When Ga3AlP3Sb (R3m) is calculated with DFT-PBEsol, the bulk modulus B is 74 GPa.
When NiGaAl (#216) (on the lattice of CuGaAl) is calculated with DFT-PBEsol (remark: without LO-TO splitting), the top zone-centre optical mode is 262 cm-1.